Computed values

1. O5 Ta2 [Pmmn]: DFT (PBE) (remark: doubtful: it includes the strain energy of another functional's geometry) energy relative to the Pbam phase -59.48 meV per atom